- CsTiO6I(11-20) surface (P312), d_slab = 5.2 Å: r2SCAN meta-GGA electron affinity 4.32 eV